Q: What does r2SCAN+rVV10 give for a (0001)-oriented surface of Th2SeI2 (space group R-3m, no. 166)?
A: The work function is 3.3 eV.

Q: What does r2SCAN+rVV10 give for the (210) surface of HgSn3SbAs (space group P21/m)?
A: The work function is 4.1 eV.